Simulation summary

With r²SCAN, we obtain for an Y dopant on a B site in cubic boron arsenide (net charge +2, off-centre Y in the optimised geometry) (remark: rough, as its electronic state depends on the k-points) a distance from Y to As (the nearest As among the neighbors of Y and of its starting site) of 2.51 Å, a distance from Y to As (the 2nd to 3rd nearest As among the neighbors of Y and of its starting site) of 2.52 Å, a distance from Y to B (the 2 nearest B among the neighbors of Y and of its starting site) of 2.72 Å and a distance from Y to As (the 4th nearest As among the neighbors of Y and of its starting site) of 2.90 Å.

Calculations on the gas-phase dissociative electron attachment e⁻ + NbF4(OtBu) → NbF4 + OtBu⁻ with PBE0-D3(BJ)//ωB97X-D3(BJ) (remark: not checked against measurements) yield a thermochemical threshold energy at 0 K of 2.31 eV.